sinoite (disilicon dinitride oxide), neutral silicon vacancy defect (VSi), 30-atom simulation cell
functional: PBE+D3
net spin moment of the cell: 4 μB
largest spin moment on one atom: 0.606 μB

PtPd2 (P-3m1, no. 164), nickel incorporated on the palladium sublattice (NiPd) (next to 12 Pd), substitution level 1/16
functional: r2SCAN+rVV10
net spin moment of the cell: 8.523 μB
largest spin moment on one atom: 1.316 μB

lead-tin yellow type I (Pb2SnO4) (P42/mbc, no. 135), bismuth incorporated on the tin sublattice (BiSn), substitution level 1/4
functional: GGA-PBE
remark: doubtful
net spin moment of the cell: 0.334 μB
largest spin moment on one atom: 0.056 μB

Y2TaNbO8 (C2, no. 5), neutral yttrium vacancy defect (VY) (site 2 of 2), 24-atom simulation cell
functional: r2SCAN meta-GGA
net spin moment of the cell: 3 μB
largest spin moment on one atom: 0.597 μB

HfSe2 (hafnium diselenide), neutral selenium vacancy defect (VSe) in a sheet, supercell of 36 atoms at an in-plane biaxial strain of +1%
functional: GGA-PBE
remark: doubtful
net spin moment of the cell: 0.004 μB

InGa4Sb5 (Cm, no. 8), neutral gallium-on-antimony antisite defect (GaSb) (site 5 of 5), 30-atom simulation cell
functional: r2SCAN meta-GGA
remark: doubtful: the moment doesn't fit the electron count, so bands are partly filled on this k-mesh
net spin moment of the cell: 0.500 μB
largest spin moment on one atom: 0.050 μB

MgSiO3 (magnesium metasilicate) (C2/m, no. 12), neutral magnesium vacancy defect (VMg), 30-atom simulation cell
functional: GGA-PBEsol
remark: doubtful: the moment doesn't fit the electron count, so bands are partly filled on this k-mesh
net spin moment of the cell: 1.786 μB
largest spin moment on one atom: 0.518 μB

ceria (CeO2), neutral fluorine in an interstitial position (F(i)), 24-atom simulation cell
functional: GGA-PBE
net spin moment of the cell: 0.992 μB
largest spin moment on one atom: 0.069 μB

vysotskite (PdS) (P42/m), As substituting for S, 1 in 16
functional: GGA-PBEsol
remark: doubtful: the moment doesn't fit the electron count, so bands are partly filled on this k-mesh
net spin moment of the cell: 0.523 μB
largest spin moment on one atom: 0.057 μB

K2TaNbO6 (Pm, no. 6), neutral oxygen vacancy defect (VO) (site 4 of 5), 30-atom simulation cell
functional: BLYP
remark: doubtful
net spin moment of the cell: 0.292 μB
largest spin moment on one atom: 0.094 μB

PtSSe (P3m1), Al substituting for Pt (next to 6 Se), 1 in 8
functional: PBE+D3(BJ)
remark: doubtful
net spin moment of the cell: 0.306 μB
largest spin moment on one atom: 0.012 μB

ZrTiO4 (zirconium titanate) (C2/m, no. 12), fluorine incorporated on the oxygen sublattice (FO) (site 1 of 4), substitution level 1/24
functional: GGA-PBEsol
remark: doubtful
net spin moment of the cell: 0.067 μB
largest spin moment on one atom: 0.019 μB

CsAlBr4 (cesium tetrabromoaluminate) (Pnma, no. 62), neutral bromine self-interstitial (Br(i)), 24-atom simulation cell
functional: GGA-PBEsol
net spin moment of the cell: 1 μB
largest spin moment on one atom: 0.508 μB

beta-Y2Si2O7 (C2/m), Al substituting for Si, 1 in 6
functional: vdW-DF-C09
net spin moment of the cell: 0.999 μB
largest spin moment on one atom: 0.376 μB

MgO (Fm-3m), neutral H interstitial, 32-atom cell
functional: LAK
net spin moment of the cell: 1 μB
largest spin moment on one atom: 0.311 μB

ZrTi3O8 (C222), neutral H interstitial, 36-atom cell
functional: GGA-PBEsol
remark: doubtful
net spin moment of the cell: 0.333 μB
largest spin moment on one atom: 0.058 μB

GeSiO4 (Cmmm, no. 65), chlorine incorporated on the oxygen sublattice (ClO) (next to 1 Ge and 2 Si), substitution level 1/16
functional: HSE06+D3(BJ)
remark: doubtful
net spin moment of the cell: 0.000 μB
largest spin moment on one atom: 0.000 μB

Hf2ZrTiO8 (Pmm2, no. 25), neutral hafnium vacancy defect (VHf) (site 1 of 2), 24-atom simulation cell
functional: GGA-PBE
remark: doubtful: the moment doesn't fit the electron count, so bands are partly filled on this k-mesh
net spin moment of the cell: 3.372 μB
largest spin moment on one atom: 0.555 μB

Cd4SeTe3 (P3m1, no. 156), antimony incorporated on the tellurium sublattice (SbTe) (site 2 of 3), doped with 16.7% antimony
functional: GGA-PBE
remark: doubtful
net spin moment of the cell: 0.003 μB
largest spin moment on one atom: 0.001 μB

HfSi2N4 (Pm, no. 6), gallium incorporated on the silicon sublattice (GaSi) (site 4 of 4), doped with 12.5% gallium
functional: DFT-LDA
remark: doubtful: the moment doesn't fit the electron count, so bands are partly filled on this k-mesh
net spin moment of the cell: 0.684 μB
largest spin moment on one atom: 0.126 μB

Cd2Mn3Te5 (Cm, no. 8), indium incorporated on the manganese sublattice (InMn) (site 3 of 3), substitution level 1/9
functional: r2SCAN+rVV10
remark: not the ground state; doubtful: the moment doesn't fit the electron count, so bands are partly filled on this k-mesh
net spin moment of the cell: 39.22 μB
largest spin moment on one atom: 4.447 μB

C40 chromium disilicide, niobium incorporated on the chromium sublattice (NbCr), substitution level 1/9
functional: r2SCAN meta-GGA
net spin moment of the cell: 0.937 μB
largest spin moment on one atom: 0.345 μB

beta-cristobalite SiO2 (I-42d), neutral Si vacancy, 24-atom cell
functional: r2SCAN+rVV10
net spin moment of the cell: 4 μB
largest spin moment on one atom: 0.741 μB

InGaN2 (R3m, no. 160), neutral gallium vacancy defect (VGa), 28-atom simulation cell
functional: DFT-LDA
remark: doubtful: the moment doesn't fit the electron count, so bands are partly filled on this k-mesh
net spin moment of the cell: 2.873 μB
largest spin moment on one atom: 0.435 μB